Computed values

| crystal | system | functional | remark | ¹⁷O Fermi contact term [MHz] | principal value of A(¹⁷O) with the smallest magnitude [MHz] | principal ¹⁷O hyperfine coupling constant of intermediate magnitude [MHz] | ¹⁷O hyperfine tensor eigenvalue of greatest magnitude [MHz] |
|---|---|---|---|---|---|---|---|
| low-density amorphous InGaZnO4 (4.75 g/cm³) | O atom (neighbours Ga at 1.96 Å (which has 5 O), In at 2.07 Å (5 O), In at 2.12 Å (4 O); H at 2.26 Å; 2.26 Å from the defect) at interstitial H (charge 0; as H on metal; nearest metals Zn at 1.8 Å, Zn at 1.8 Å, In at 2.7 Å, Ga at 2.9 Å and In at 3.1 Å) | r2SCAN | a learned potential made the glass; the structure isn't a minimum in HSE06; this form is never the stable one in HSE06 | -32.6 | -12.6 | -12.8 | -72.4 |
| amorphous In-Zn-O with In:Zn = 1:1 | O atom (neighbours Zn at 1.91 Å (which has 3 O), Zn at 1.95 Å (4 O), In at 2.12 Å (6 O); 2.74 Å from the defect) at interstitial H (charge 0; as H on metal; nearest metals Zn at 1.6 Å, Zn at 1.9 Å, In at 2.4 Å, Zn at 3.1 Å and Zn at 3.2 Å) | r2SCAN | a learned potential made the glass; the structure isn't a minimum in HSE06; this form is never the stable one in HSE06 | -20.3 | -0.2 | -0.6 | -60.3 |
| amorphous Ga-Zn oxide (Ga:Zn = 2:1) | O atom (neighbours Ga at 1.77 Å (which has 3 O), Zn at 1.96 Å (5 O), Zn at 1.99 Å (4 O); 2.62 Å from the defect) at an O vacancy holding two H (charge +1; as two H on metals; the missing O was bonded to 2 Ga and 1 Zn; nearest metals Zn at 1.8 Å, Ga at 1.9 Å, Ga at 2.2 Å, Ga at 3.0 Å and Ga at 3.3 Å) | r2SCAN | a learned potential made the glass; the structure isn't a minimum in HSE06; this form is never the stable one in HSE06 | -15.2 | 1.8 | 2.1 | -49.5 |
| amorphous In-Ga-Zn oxide (In:Ga:Zn = 5:1:6) | O atom (neighbours In at 2.09 Å (which has 6 O), In at 2.14 Å (4 O), In at 2.19 Å (6 O), In at 2.38 Å (6 O); 3.1 Å from the defect) at an O vacancy (charge +1; the missing O was bonded to 4 In; nearest metals In at 1.7 Å, In at 2.2 Å, In at 2.3 Å, In at 2.4 Å and Zn at 3.7 Å) | r2SCAN | not checked against measurements; a learned potential made the glass; it may ionize in a larger cell; this form is never the stable one in HSE06 | -46.3 | -40.0 | -40.5 | -58.4 |
| amorphous In-Zn oxide (In:Zn = 1:2) | O atom (neighbours Zn at 1.92 Å (which has 4 O), In at 2.06 Å (4 O), In at 2.16 Å (6 O), Zn at 2.22 Å (5 O); 2.39 Å from the defect) at interstitial H (charge 0; as H on metal; nearest metals Zn at 1.7 Å, In at 2.0 Å, Zn at 2.3 Å, In at 2.8 Å and In at 2.9 Å) | r2SCAN | a learned potential made the glass; the structure isn't a minimum in HSE06; this form is never the stable one in HSE06 | -21.7 | -2.4 | -2.4 | -60.2 |
| amorphous In-Zn-O with In:Zn = 5:1 | O atom (neighbours In at 2.10 Å (which has 5 O), In at 2.12 Å (5 O), In at 2.15 Å (6 O); 2.96 Å from the defect) at an O vacancy (charge +1; the missing O was bonded to 3 In; nearest metals In at 1.9 Å, In at 2.0 Å, In at 2.1 Å, In at 3.5 Å and In at 3.8 Å) | LAK on r2SCAN geometries | not checked against measurements; a learned potential made the glass; it may ionize in a larger cell; this form is never the stable one in HSE06 | -38.8 | -30.2 | -30.6 | -55.7 |
| amorphous indium gallium zinc oxide with an atomic ratio of In:Ga:Zn = 1:1:4 | O atom (neighbours Zn at 2.02 Å (which has 3 O), In at 2.05 Å (4 O), In at 2.07 Å (5 O); 2.37 Å from the defect) at an O vacancy holding two H (charge +1; as two H on metals; the missing O was bonded to 1 In and 3 Zn; nearest metals Zn at 1.8 Å, Zn at 1.9 Å, Zn at 2.1 Å, In at 2.6 Å and Ga at 3.2 Å) | LAK on r2SCAN geometries | a learned potential made the glass; this form is never the stable one in HSE06 | -50.4 | -34.6 | -34.8 | -81.9 |
| amorphous indium gallium zinc oxide with an atomic ratio of In:Ga:Zn = 1:3:2 | O atom (neighbours Ga at 1.86 Å (which has 3 O), Zn at 2.00 Å (4 O), Zn at 2.10 Å (5 O), In at 2.19 Å (5 O); 2.54 Å from the defect) at an O vacancy (charge +1; the missing O was bonded to 2 Ga and 1 Zn; nearest metals Ga at 1.8 Å, Ga at 1.8 Å, Zn at 2.1 Å, Ga at 2.9 Å and Zn at 3.5 Å) | r2SCAN | not checked against measurements; a learned potential made the glass; this form is never the stable one in HSE06 | -30.4 | -15.8 | -15.9 | -59.5 |
| amorphous In-Ga oxide (In:Ga = 1:1) | O atom (neighbours Ga at 1.87 Å (which has 3 O), Ga at 1.94 Å (4 O), In at 2.04 Å (4 O); 2.58 Å from the defect) at an O vacancy (charge +1; the missing O was bonded to 1 In and 2 Ga; nearest metals Ga at 1.8 Å, Ga at 1.9 Å, In at 2.3 Å, In at 3.5 Å and Ga at 3.6 Å) | LAK on r2SCAN geometries | not checked against measurements; a learned potential made the glass; this form is never the stable one in HSE06 | -58.7 | -46.8 | -47.0 | -82.4 |
| amorphous In-Ga-Zn oxide (In:Ga:Zn = 1:2:1) | O atom (neighbours Ga at 1.90 Å (which has 4 O), Ga at 1.90 Å (4 O), Ga at 1.92 Å (3 O); 2.55 Å from the defect) at an O vacancy (charge +1; the missing O was bonded to 1 In, 1 Ga and 1 Zn; nearest metals Ga at 1.9 Å, Zn at 2.3 Å, In at 2.5 Å, Ga at 3.2 Å and Zn at 3.2 Å) | HSE06 on r2SCAN geometries | not checked against measurements; a learned potential made the glass; this form is never the stable one in HSE06 | -106 | -96.0 | -96.0 | -125 |
| amorphous indium gallium zinc oxide with an atomic ratio of In:Ga:Zn = 1:1:2 | O atom (neighbours Zn at 1.99 Å (which has 4 O), In at 2.07 Å (4 O), In at 2.17 Å (6 O); 2.83 Å from the defect) at an O vacancy (charge +1; the missing O was bonded to 2 In and 1 Ga; nearest metals In at 2.1 Å, Ga at 2.5 Å, In at 2.6 Å, Zn at 3.1 Å and In at 4.0 Å) | LAK on r2SCAN geometries | not checked against measurements; a learned potential made the glass; this form is never the stable one in HSE06 | -49.0 | -37.6 | -38.2 | -71.2 |
| amorphous indium gallium zinc oxide with an atomic ratio of In:Ga:Zn = 1:3:6 | O atom (neighbours Zn at 1.91 Å (which has 3 O), Zn at 1.95 Å (4 O), Zn at 1.98 Å (4 O), Zn at 2.02 Å (4 O); H at 2.30 Å; 2.3 Å from the defect) at interstitial H (charge 0; as H on metal; nearest metals Zn at 1.8 Å, Zn at 1.8 Å, Ga at 2.4 Å, Ga at 2.7 Å and Zn at 3.0 Å) | LAK on r2SCAN geometries | a learned potential made the glass; the structure isn't a minimum in HSE06; this form is never the stable one in HSE06 | -44.0 | -16.0 | -16.8 | -99.2 |
| amorphous Ga-Zn oxide (Ga:Zn = 1:2) | O atom (neighbours Ga at 1.82 Å (which has 3 O), Zn at 1.92 Å (4 O), Zn at 2.04 Å (5 O); 2.93 Å from the defect) at an O vacancy (charge +1; the missing O was bonded to 2 Ga and 2 Zn; nearest metals Zn at 1.7 Å, Ga at 1.8 Å, Ga at 2.2 Å, Zn at 2.9 Å and Ga at 3.6 Å) | r2SCAN | not checked against measurements; a learned potential made the glass; this form is never the stable one in HSE06 | -37.0 | -23.0 | -23.2 | -64.7 |
| amorphous indium gallium zinc oxide with an atomic ratio of In:Ga:Zn = 1:4:1 | O atom (neighbours Ga at 1.83 Å (which has 3 O), Ga at 1.86 Å (4 O), Zn at 1.98 Å (4 O); 3.03 Å from the defect) at an O vacancy holding two H (charge +1; as H2; the missing O was bonded to 3 Ga; nearest metals Ga at 1.9 Å, Ga at 2.4 Å, Ga at 2.8 Å, Ga at 3.0 Å and Ga at 3.2 Å) | HSE06 on r2SCAN geometries | not checked against measurements; a learned potential made the glass; this form is never the stable one in HSE06 | -58.7 | -47.4 | -48.3 | -80.4 |
| amorphous In-Ga-O with In:Ga = 1:2 | O atom (neighbours Ga at 1.98 Å (which has 5 O), Ga at 2.03 Å (4 O), In at 2.23 Å (7 O), In at 2.27 Å (5 O); 2.59 Å from the defect) at an O vacancy (charge +1; the missing O was bonded to 3 Ga; nearest metals Ga at 1.8 Å, Ga at 2.0 Å, Ga at 2.2 Å, In at 3.3 Å and Ga at 3.4 Å) | LAK on r2SCAN geometries | not checked against measurements; a learned potential made the glass; this form is never the stable one in HSE06 | -62.9 | -49.0 | -49.4 | -90.2 |
| amorphous Ga-Zn-O with Ga:Zn = 1:5 | O atom (neighbours Ga at 1.81 Å (which has 4 O), Zn at 1.90 Å (4 O), Zn at 1.95 Å (3 O); 2.83 Å from the defect) at an O vacancy (charge +1; the missing O was bonded to 1 Ga and 3 Zn; nearest metals Zn at 1.4 Å, Zn at 2.1 Å, Zn at 2.2 Å, Ga at 2.3 Å and Zn at 3.4 Å) | r2SCAN | not checked against measurements; a learned potential made the glass; this form is never the stable one in HSE06 | -37.8 | -29.2 | -29.3 | -54.8 |
| amorphous Ga-Zn oxide (Ga:Zn = 1:1) | O atom (neighbours Ga at 1.86 Å (which has 4 O), Ga at 1.86 Å (3 O), Zn at 2.00 Å (4 O); 2.9 Å from the defect) at an O vacancy (charge +1; the missing O was bonded to 2 Ga and 1 Zn; nearest metals Ga at 1.7 Å, Ga at 1.9 Å, Zn at 2.6 Å, Zn at 2.8 Å and Ga at 3.3 Å) | LAK on r2SCAN geometries | not checked against measurements; a learned potential made the glass; it may ionize in a larger cell; this form is never the stable one in HSE06 | -80.0 | -66.0 | -67.0 | -107 |
| amorphous indium gallium zinc oxide with an atomic ratio of In:Ga:Zn = 2:3:1 | O atom (neighbours In at 2.12 Å (which has 5 O), In at 2.22 Å (5 O), In at 2.24 Å (6 O), In at 2.36 Å (4 O); 3.19 Å from the defect) at an O vacancy (charge +1; the missing O was bonded to 1 In and 2 Ga; nearest metals Ga at 1.8 Å, In at 1.9 Å, Ga at 2.8 Å, Ga at 3.2 Å and Ga at 3.6 Å) | HSE06 on r2SCAN geometries | not checked against measurements; a learned potential made the glass; this form is never the stable one in HSE06 | -43.8 | -32.5 | -32.8 | -66.2 |
| amorphous In-Ga-O with In:Ga = 1:5 | O atom (neighbours Ga at 1.88 Å (which has 4 O), Ga at 1.92 Å (4 O), Ga at 1.96 Å (4 O); 1.71 Å from the defect) at an O vacancy (charge +1; the missing O was bonded to 3 Ga; nearest metals Ga at 1.8 Å, Ga at 1.8 Å, Ga at 2.1 Å, Ga at 3.6 Å and Ga at 3.7 Å) | LAK on r2SCAN geometries | not checked against measurements; a learned potential made the glass; this form is never the stable one in HSE06 | -95.0 | -86.0 | -87.0 | -112 |
| amorphous Ga-Zn-O with Ga:Zn = 5:1 | O atom (neighbours Ga at 1.83 Å (which has 3 O), Zn at 1.93 Å (4 O), Ga at 1.95 Å (6 O); 2.91 Å from the defect) at an O vacancy holding one H (charge 0; as H on metal; the missing O was bonded to 3 Ga; nearest metals Ga at 1.9 Å, Ga at 1.9 Å, Ga at 2.0 Å, Ga at 3.6 Å and Zn at 3.7 Å) | HSE06 on r2SCAN geometries | not checked against measurements; a learned potential made the glass; this form is never the stable one in HSE06 | -106 | -80.0 | -81.0 | -156 |
| Ga2O3 in the amorphous phase | O atom (neighbours Ga at 1.83 Å (which has 3 O), Ga at 1.88 Å (5 O), Ga at 1.98 Å (5 O); 2.91 Å from the defect) at an O vacancy (charge +1; the missing O was bonded to 3 Ga; nearest metals Ga at 1.9 Å, Ga at 2.2 Å, Ga at 2.6 Å, Ga at 2.7 Å and Ga at 2.9 Å) | r2SCAN | not checked against measurements; a learned potential made the glass; this form is never the stable one in HSE06 | -39.6 | -26.5 | -26.9 | -65.4 |